Calculated properties

| Crystal | Space group | Method | Elongation at peak tensile stress [%] | [100] ideal tensile strength [GPa] |
|---|---|---|---|---|
| bcc Fe | - | r2SCAN | 16 | 8.70 |
| Os<sub>3</sub>PaB | No. 194 | r2SCAN | 16 | 19.4 |